Simulation summary

Crystal & Space group & Case & Functional & Remark & Result \\
\hline
θ-Al2Cu & I4/mcm & Ta substituting for Cu, 6.25% Ta & PBEsol & - & N(E) within ~0.4 eV of E$_{F}$ 0.364 states/eV per atom \\
monoclinic W$_{2}$VSe$_{6}$ & Cm & - & rev-vdW-DF2 & - & N(E) within ~0.4 eV of E$_{F}$ 0.413 states/eV per atom \\
cubic Ta$_{3}$Sn & Pm$\bar{3}$n & Be on the Sn site (BeSn), 12.5% Be & r2SCAN & doubtful: the average over energy may be far from the value at the Fermi level itself, and can even change the other way & N(E) within ~0.4 eV of E$_{F}$ 0.967 states/eV per atom \\
β-Nb$_{2}$C & - & Cr on the Nb site (CrNb), 1 in 18 & PBEsol & - & N(E) within ~0.4 eV of E$_{F}$ 0.486 states/eV per atom \\
rhombohedral HfSc$_{3}$Zn$_{2}$Al$_{6}$ & R3m & - & PBEsol & - & N(E) within ~0.4 eV of E$_{F}$ 0.640 states/eV per atom; formation energy referenced to the R$\bar{3}$m phases of Sc$_{2}$ZnAl$_{3}$ and Hf$_{2}$ZnAl$_{3}$ 10.43 meV atom⁻¹ \\
Rb2LiCdF6 & Fm-3m & Mg substituting for Li, 1 in 4 & PBEsol & - & N(E) within ~0.4 eV of E$_{F}$ 0.574 states/eV per atom \\
Ta2Nb2V3C7 & R-3m & - & optB88-vdW & - & N(E) within ~0.4 eV of E$_{F}$ 0.485 states/eV per atom \\
Sr4CrMoO8 & Cmmm & - & rSCAN & - & N(E) within ~0.4 eV of E$_{F}$ 0.197 states/eV per atom; spin polarization near E$_{F}$ 47.59 %; maximum local spin moment 2.634 μB \\
B2 MnPd & - & In on the Mn site (InMn), 1 in 16 & PBEsol & - & N(E) within ~0.4 eV of E$_{F}$ 0.619 states/eV per atom; spin polarization near E$_{F}$ -4.45 %; net spin magnetic moment per cell 4.036 μB; maximum local spin moment 3.883 μB \\
La3Ti4O12 & Amm2 & neutral H interstitial, 38-atom cell & OFR2 & - & N(E) within ~0.4 eV of E$_{F}$ 0.304 states/eV per atom \\
Cu3Au-type TiIr$_{3}$ & - & Y on the Ti site (YTi), 1 in 8 & LDA & - & N(E) within ~0.4 eV of E$_{F}$ 0.795 states/eV per atom \\
tetragonal La$_{2}$Pd$_{4}$Sb$_{3}$As & P$\bar{4}$m2 & neutral Pd vacancy (VPd) (site 2 of 3), 30-atom cell & HSE06 & - & N(E) within ~0.4 eV of E$_{F}$ 0.313 states/eV per atom \\